DFT results

Ga<sub>5</sub>LaRh in P4/mmm, No. 123 by r2SCAN meta-GGA -> states at the Fermi level 0.30 per eV per atom
Au<sub>4</sub>RhZn<sub>5</sub> in P4/mmm, No. 123 by r2SCAN meta-GGA -> states at the Fermi level 0.25 per eV per atom
PdPtSc<sub>2</sub> in Fm-3m, No. 225 by r2SCAN meta-GGA -> states at the Fermi level 0.56 per eV per atom
RuTi<sub>4</sub>Zr in C2/m, No. 12 by r2SCAN meta-GGA -> states at the Fermi level 0.89 per eV per atom
Co<sub>4</sub>Zn<sub>3</sub> in I4/mmm, No. 139 by r2SCAN meta-GGA -> states at the Fermi level 0.50 per eV per atom
LaSe<sub>4</sub>Y<sub>2</sub> in Cmcm, No. 63 by r2SCAN+rVV10 -> states at the Fermi level 0.29 per eV per atom
Co<sub>2</sub>Se<sub>2</sub>Zr<sub>7</sub> in Imm2, No. 44 by r2SCAN meta-GGA -> states at the Fermi level 0.90 per eV per atom
bcc In by r2SCAN meta-GGA -> states at the Fermi level 0.45 per eV per atom